First-principles data

r²SCAN+rVV10 predicts that Ge₄Sb₂Se₇ in #166 has a hole effective mass m_h* harmonically averaged over directions of 0.181 m₀. r²SCAN predicts that Sc3Sn in Pm-3m has a compression modulus of 67 GPa.